* PbSn$_2$Si (P2$_1$/m), (010) slab, film 4.4 angstroms in thickness: DFT (LDA) density of states within about 0.2 eV of the Fermi level 0.440 states/eV per atom
* Ga$_4$Na, thin film exposing the (100) face, roughly 8 Å in thickness, outermost Ga sites occupied by In: DFT (r2SCAN) (remark: doubtful) density of states within about 0.2 eV of the Fermi level 0.291 states/eV per atom
* AlGaLa, thin film exposing the (100) face, thickness: approx. 13 Å, indexing: ordered cell, substitution: In for outermost Al: DFT-PBE density of states within about 0.2 eV of the Fermi level 0.960 states/eV per atom
* ordered Zr$_{0.5}$Ti$_{0.5}$Ge (Amm2), (010) slab, film 7.7 angstroms in thickness: DFT (LDA) density of states within about 0.2 eV of the Fermi level 0.735 states/eV per atom
* SnGa$_3$, thin film exposing the (010) face, thickness: approx. 8 Å, indexing: ordered cell, substitution: Pb for outermost Sn: DFT-PBEsol density of states within about 0.2 eV of the Fermi level 0.260 states/eV per atom
* Co (cobalt), thin film exposing the (001) face, roughly 12 Å in thickness, outermost Co sites occupied by Fe: WC density of states within about 0.2 eV of the Fermi level 1.240 states/eV per atom, spin polarisation near the Fermi level -70.39 %, largest spin moment on one atom 2.780 μB
* Zn, (0001) film, about 7 Å thick, with Hg for the outermost Zn: WC (remark: doubtful) density of states within about 0.2 eV of the Fermi level 0.272 states/eV per atom
* B1 lanthanum arsenide, (001) slab, film 12.2 angstroms in thickness: revPBE (remark: doubtful) density of states within about 0.2 eV of the Fermi level 0.067 states/eV per atom
* NiFeB$_2$ (P2$_1$/m), (010) slab, film 6.0 angstroms in thickness: DFT (LDA) (remark: doubtful) density of states within about 0.2 eV of the Fermi level 0.479 states/eV per atom
* PdRuSi$_4$ (R-3m), (11-20) slab, film 8.0 angstroms in thickness: DFT-PBEsol density of states within about 0.2 eV of the Fermi level 0.561 states/eV per atom
* Cu$_2$Pt (P2$_1$/m), (010) slab, film 5.4 angstroms in thickness: DFT-PBEsol density of states within about 0.2 eV of the Fermi level 0.498 states/eV per atom
* HfNb3N4 (Imm2), (100) surface, 6.0 Å film: DFT-PBE density of states within about 0.2 eV of the Fermi level 0.585 states/eV per atom
* BiTaSe4 (Cm): DFT (LDA) density of states within about 0.2 eV of the Fermi level 0.356 states/eV per atom
* PbGe$_2$C (P-6m2), (11-20) slab, film 5.9 angstroms in thickness: DFT-PBE density of states within about 0.2 eV of the Fermi level 0.381 states/eV per atom
* NbZrC$_2$ (R-3m), (11-20) slab, film 8.0 angstroms in thickness: DFT-PBE density of states within about 0.2 eV of the Fermi level 0.285 states/eV per atom
* ordered WGe$_{0.5}$Si$_{1.5}$ (Amm2), (010) slab, film 4.6 angstroms in thickness: DFT-PBEsol (remark: doubtful) density of states within about 0.2 eV of the Fermi level 0.790 states/eV per atom
* ordered Hf$_{0.5}$Zr$_{0.5}$Ge (Pmmn), (100) slab, film 4.0 angstroms in thickness: DFT-PBE density of states within about 0.2 eV of the Fermi level 0.996 states/eV per atom
* Fe$_3$Mn$_2$, thin film exposing the (100) face, ~10 Å slab cut parallel to the {211} planes of the cubic parent structure: PW91 density of states within about 0.2 eV of the Fermi level 1.613 states/eV per atom
* PaC$_2$ (protactinium dicarbide) (I4/mmm), (001) slab, film 15.2 angstroms in thickness: DFT (LDA) density of states within about 0.2 eV of the Fermi level 0.998 states/eV per atom
* L12 Zn$_3$Nb: DFT-PBEsol density of states within about 0.2 eV of the Fermi level 0.356 states/eV per atom, mean Fermi velocity 5.374 10⁵ m/s
* L12 NiFe$_3$ (Pm-3m), (111) slab, film 10.0 angstroms in thickness: DFT-PBEsol density of states within about 0.2 eV of the Fermi level 1.286 states/eV per atom, spin polarisation near the Fermi level -17.89 %, largest spin moment on one atom 2.594 μB
* ZnCuSSe (P3m1): DFT-PBE density of states within about 0.2 eV of the Fermi level 0.485 states/eV per atom, mean Fermi velocity 3.853 10⁵ m/s
* Ag$_4$SrAs$_2$ (R-3m), (10-11) slab, film 7.9 angstroms in thickness: DFT-PBE density of states within about 0.2 eV of the Fermi level 0.316 states/eV per atom
* fluorite-type nickel disilicide, (110) slab, film 9.5 angstroms in thickness: DFT-PBEsol density of states within about 0.2 eV of the Fermi level 0.321 states/eV per atom